formula  space group  theory  maximum zone-centre phonon frequency ω<sub>max</sub> of the modelled cell [cm-1]  formation energy referenced to the Amm2 phases of AuInSn and AuInSb [meV atom⁻¹]
SnIn<sub>4</sub>Au<sub>4</sub>Sb<sub>3</sub>  Amm2  MACE-MPA-0 (machine-learned potential)  125.1  -4.586